Computed values

At the r²SCAN level, Ge substituting for Si in CsCl-type RuSi [Pm-3m] (1 in 16) shows a density of electronic states g(E) within roughly 0.4 eV on either side of the Fermi level of 0.131 states/eV per atom.
According to GGA-PBE, C_N in WHfN₂ [P6̄m2] (site fraction 1/18) has a density of electronic states g(E) within roughly 0.4 eV on either side of the Fermi level of 0.144 states/eV per atom.
At the GGA-PBE level, O_C in alpha-tungsten monocarbide (+0.5% biaxial strain in the (0001) plane, 1/18 doping) shows a density of electronic states g(E) within roughly 0.4 eV on either side of the Fermi level of 0.111 states/eV per atom.
At the LDA level, SnSi₂Ge₃ [P3m1] shows a density of electronic states g(E) within roughly 0.4 eV on either side of the Fermi level of 0.068 states/eV per atom.
At the AM05 level, neutral Li_Ti (site 2 of 2) in Ti₃LiS₆ [P3̄m1] (calculated in a cell of 30 atoms) shows a density of electronic states g(E) within roughly 0.4 eV on either side of the Fermi level of 0.311 states/eV per atom.
At the AM05 level, CsCl-type ruthenium monoaluminide shows a density of electronic states g(E) within roughly 0.4 eV on either side of the Fermi level of 0.732 states/eV per atom.
At the GGA-PBEsol level, Cu_Ni in Ni₄Ir₂FeGe [Pmmm] (doped with 25% copper, biaxially strained by -0.5% in the ordered crystal's own (100) plane) shows a density of electronic states g(E) within roughly 0.4 eV on either side of the Fermi level of 0.857 states/eV per atom, a DOS spin polarization near EF of -20.10 %, a total spin moment ms of the cell of 4.842 Bohr magnetons and a highest spin magnetic moment among all atomic sites of 2.870 Bohr magnetons.
At the LDA level, neutral Va_Cd in Cd₃Sc [P6₃/mmc] (calculated in a cell of 24 atoms) shows a density of electronic states g(E) within roughly 0.4 eV on either side of the Fermi level of 0.661 states/eV per atom.
At the r²SCAN level, NbZr₃N₄ [Cmmm] shows a density of electronic states g(E) within roughly 0.4 eV on either side of the Fermi level of 0.352 states/eV per atom.
At the PW91 level, CuAl2-type NiZr₂ shows a density of electronic states g(E) within roughly 0.4 eV on either side of the Fermi level of 1.175 states/eV per atom.
At the r²SCAN level, La_Ac in AcN (actinium mononitride) [P6₃mc] (site fraction 1/18) shows a density of electronic states g(E) within roughly 0.4 eV on either side of the Fermi level of 0.043 states/eV per atom.
According to GGA-PBEsol, a neutral F vacancy (site 2 of 2) in KFeF3 [I4/mcm] (30-atom cell) has a density of electronic states g(E) within roughly 0.4 eV on either side of the Fermi level of 0.651 states/eV per atom, a DOS spin polarization near EF of -99.80 %, a total spin moment ms of the cell of 23 Bohr magnetons and a highest spin magnetic moment among all atomic sites of 3.345 Bohr magnetons.
According to PBE+D3(BJ), Cl_Se (next to 3 Ta) in SnTaS₂Se₂ [P3m1] (doped with 12.5% chlorine) (remark: doubtful) has a density of electronic states g(E) within roughly 0.4 eV on either side of the Fermi level of 0.307 states/eV per atom.
At the vdW-DF-C09 level, Sn substituting for In in InAl3C3 [P-6m2] (1 in 4) shows a density of electronic states g(E) within roughly 0.4 eV on either side of the Fermi level of 0.276 states/eV per atom.
At the r²SCAN level, ordered Zn₀.₂₅Cd₀.₇₅Te [Pm3̄m] shows a density of electronic states g(E) within roughly 0.4 eV on either side of the Fermi level of 0.317 states/eV per atom.
At the GGA-PBEsol level, La_Sr in alpha-ThSi2-type strontium disilicide (site fraction 1/10) shows a density of electronic states g(E) within roughly 0.4 eV on either side of the Fermi level of 0.283 states/eV per atom.
At the PBE+rVV10L level, Cu₄PtY [F4̄3m] shows a density of electronic states g(E) within roughly 0.4 eV on either side of the Fermi level of 0.481 states/eV per atom.
According to GGA-PBEsol, NbTi₃ [Fm3̄m] has a density of electronic states g(E) within roughly 0.4 eV on either side of the Fermi level of 2.000 states/eV per atom and a highest spin magnetic moment among all atomic sites of 0.007 Bohr magnetons.
At the LDA level, half-Heusler BiPtLu shows a density of electronic states g(E) within roughly 0.4 eV on either side of the Fermi level of 0.085 states/eV per atom.
According to r²SCAN, O_S in ThSiS [I4/mmm] (site fraction 1/10) (remark: doubtful) has a density of electronic states g(E) within roughly 0.4 eV on either side of the Fermi level of 0.175 states/eV per atom.
At the GGA-PBEsol level, PbSi5Ge4C2 [Cm] shows a density of electronic states g(E) within roughly 0.4 eV on either side of the Fermi level of 0.131 states/eV per atom and an excess enthalpy over a mechanical mixture of Cm PbSi₅Ge₆ and Cm PbSi₅C₆ of 231.6 meV per atom.
At the GGA-PBEsol level, C substituting for P in NiAs-type AlP [P63/mmc] (under -0.5% of biaxial strain in the (0001) plane, 1 in 36) (remark: doubtful) shows a density of electronic states g(E) within roughly 0.4 eV on either side of the Fermi level of 0.190 states/eV per atom.
At the PBE+D3(BJ) level, neutral Va_Ti in TaSnTiS₆ [P3m1] (calculated in a cell of 36 atoms) shows a density of electronic states g(E) within roughly 0.4 eV on either side of the Fermi level of 0.394 states/eV per atom.
According to GGA-PBEsol, the (010) surface of AlAu [P2₁/m] (t_film = 8.7 Å) has a density of electronic states g(E) within roughly 0.4 eV on either side of the Fermi level of 0.332 states/eV per atom.